- anatase TiO2 [I41/amd], Ti-site Y: DD-RSH-CAM distance from the Y atom to its nearest neighbour, O (charge +2) 2.08 Å, displacement of the Y atom from the lattice site (charge +2) 0.10 Å, distance from the Y atom to its nearest neighbour, O (charge +1) 2.13 Å, displacement of the Y atom from the lattice site (charge +1) 0.14 Å